{"formula": "CuIr2Zn5", "sg": "I4/mmm, No. 139", "xc": "r²SCAN+rVV10", "ΔH_f [eV per atom]": -0.22}
{"formula": "Mn3FeRh2", "sg": "P4/mmm", "xc": "PBEsol", "ΔH_f [eV per atom]": 0.00}
{"formula": "BCdMg2N3", "sg": "P63/mmc, No. 194", "xc": "SevenNet-0 (machine-learned potential)", "ΔH_f [eV per atom]": -0.55}
{"formula": "NbV3W2", "sg": "P3m1, No. 156", "xc": "PET-MAD-S 1.6 (machine-learned potential)", "ΔH_f [eV per atom]": -0.05}
{"formula": "HgMg3S6Zn2", "sg": "P3m1, No. 156", "xc": "r²SCAN", "ΔH_f [eV per atom]": -1.18}
{"formula": "indium vanadate-III", "xc": "PBEsol", "ΔH_f [eV per atom]": -2.09}
{"formula": "GaIn4N2Sb3", "sg": "R3m, No. 160", "xc": "HSE06", "ΔH_f [eV per atom]": 0.25}
{"formula": "AgMo6Pt", "sg": "Pm-3, No. 200", "xc": "BEEF-vdW", "ΔH_f [eV per atom]": 0.17}
{"formula": "LiAg2NbSe2S2", "sg": "P2", "xc": "vdW-DF3-opt1", "ΔH_f [eV per atom]": -0.67}
{"formula": "Bi2O2S", "sg": "Pnnm", "xc": "r²SCAN+D3(BJ)-ATM", "ΔH_f [eV per atom]": -1.11}
{"formula": "VW3", "sg": "Immm", "xc": "SOGGA", "ΔH_f [eV per atom]": -0.08}
{"formula": "CN3Zr4", "sg": "P2/m, No. 10", "xc": "r²SCAN", "ΔH_f [eV per atom]": -1.65}
{"formula": "Ag2C3CuN3S2Se", "sg": "Cm, No. 8", "xc": "SevenNet-0 (machine-learned potential)", "ΔH_f [eV per atom]": 0.18}
{"formula": "lanthanum lutetium oxide", "sg": "Pmn21, No. 31", "xc": "r²SCAN", "ΔH_f [eV per atom]": -3.62}
{"formula": "GeSb2SiTi2", "sg": "P-4m2, No. 115", "xc": "HSE06", "ΔH_f [eV per atom]": -0.49}
{"formula": "C3Hf2Mo2", "sg": "I4/mmm, No. 139", "xc": "BEEF-vdW", "remark": "doubtful: it includes the strain energy of another functional's geometry", "ΔH_f [eV per atom]": -0.50}
{"formula": "Al2Ga3Sb6Tl", "sg": "P3m1, No. 156", "xc": "PBEsol", "ΔH_f [eV per atom]": -0.04}
{"formula": "InGaPSb", "sg": "P2221", "xc": "PBEsol", "ΔH_f [eV per atom]": -0.12}
{"formula": "GaAl2Sb3", "sg": "P3m1", "xc": "PBEsol", "ΔH_f [eV per atom]": -0.11}
{"formula": "Pb3Se2Te2Zn", "sg": "Amm2, No. 38", "xc": "r²SCAN+rVV10", "ΔH_f [eV per atom]": -0.51}
{"formula": "AsAuSr2", "sg": "R3m, No. 160", "xc": "MACE-MPA-0 (machine-learned potential)", "ΔH_f [eV per atom]": -0.90}
{"formula": "vanadium digermanide", "sg": "P6222, No. 180", "xc": "r²SCAN+rVV10", "remark": "doubtful: it includes the strain energy of another functional's geometry", "ΔH_f [eV per atom]": -0.18}
{"formula": "K2MgGeSe3S", "sg": "Cm", "xc": "MS-B86bl", "ΔH_f [eV per atom]": -0.99}
{"formula": "C2Hf3P", "sg": "P-3m1, No. 164", "xc": "PBEsol", "ΔH_f [eV per atom]": -1.11}
{"formula": "VP", "sg": "I41md", "xc": "RPA@r²SCAN", "ΔH_f [eV per atom]": -0.85, "expt.": "VP (P63/mmc): formation enthalpy = -255.2 kJ/mol (298 K, relative to red phosphorus)"}
{"formula": "Ba3Ca", "sg": "Fm-3m, No. 225", "xc": "HSE06", "ΔH_f [eV per atom]": 0.03}
{"formula": "BPTi2", "sg": "P63/mmc, No. 194", "xc": "LDA", "ΔH_f [eV per atom]": -0.90}
{"formula": "CCrN2Nb2", "sg": "Immm, No. 71", "xc": "r²SCAN+rVV10", "ΔH_f [eV per atom]": -0.89}
{"formula": "B3In2P5", "sg": "Imm2, No. 44", "xc": "PBEsol", "ΔH_f [eV per atom]": -0.07}
{"formula": "AsCl6MgRb", "sg": "P312, No. 149", "xc": "LDA", "ΔH_f [eV per atom]": -1.56}
{"formula": "BiI6InNa2", "sg": "R3, No. 146", "xc": "r²SCAN", "ΔH_f [eV per atom]": -1.03}
{"formula": "BiIr4P4Sb3", "sg": "P1, No. 1", "xc": "r²SCAN", "ΔH_f [eV per atom]": -0.58}